First-principles data

We ran r²SCAN on cleavage along the (10-14) plane of aluminium nitride (AlN) [P63mc] (wurtzite phase, 0.38 Å gap between the atomic planes at the cut, both surfaces ending in Al) (remark: on a k-mesh that may miss the band edges) and found that its calculated energy gap E_g with the separation across the cleavage plane rigidly increased by 0.15 Å is 4.85 eV, its calculated energy gap E_g with the separation across the cleavage plane rigidly increased by 0.3 Å is 4.32 eV, its calculated energy gap E_g with the separation across the cleavage plane rigidly increased by 0.45 Å is 3.64 eV, its calculated energy gap E_g with the separation across the cleavage plane rigidly increased by 0.6 Å is 2.94 eV, its calculated energy gap E_g with the separation across the cleavage plane rigidly increased by 0.8 Å is 2.06 eV and its calculated energy gap E_g with the separation across the cleavage plane rigidly increased by 1.05 Å is 1.09 eV.